{"formula": "CsCl-type cobalt monosilicide", "case": "+0.8% strain applied along the [001] axis", "xc": "SevenNet-l3i5 (machine-learned potential)", "energy relative to the unstrained cell [meV/atom]": -0.150, "uniaxial stress, positive in tension [GPa]": -0.584}
{"formula": "In5GaP4Sb2", "sg": "Pmm2", "case": "+1.6% biaxial strain in the (010) plane, other dimensions held", "xc": "r²SCAN", "energy relative to the unstrained cell [meV/atom]": 5.979, "mean in-plane stress, positive in tension [GPa]": 2.078}
{"formula": "RbHg2ScTe4", "sg": "I222", "case": "+0.75% shear strain between [010] and [100]", "xc": "MACE-MPA-0 (machine-learned potential)", "energy relative to the unstrained cell [meV/atom]": 0.065, "shear stress [GPa]": 0.065}
{"formula": "Ta₅W₂", "sg": "No. 12", "case": "-1.5% isotropic strain within the (001) plane", "xc": "EAM (force field)", "energy relative to the unstrained cell [meV/atom]": 7.504, "mean in-plane stress, positive in tension [GPa]": -4.629}